Simulation summary

Compound; Symmetry; Case; Theory; Result
TmCo6Si4; P-6m2; (10-10) surface; DFT (r2SCAN); specific surface energy 2.44 J/m^2
La2Cu2In; P4/mbm; -; r2SCAN+rVV10; "ρ 7.24 g/cm3; formation energy with respect to competing phases 6 meV atom⁻¹; E_coh 4.24 eV/atom; N(EF) 0.69 per eV per atom"
La2Al2Sn(100) slab; P4/mbm; -; DFT (r2SCAN); specific surface energy 0.91 J/m^2
Sr3TiO5; I4/mcm; -; r2SCAN+rVV10; computed energy gap 3.41 eV